Calculated properties

Li4H3O3Br (P21/m)
functional: PBE
mean distance from Br to its 7 nearest neighbours: 2.674 Å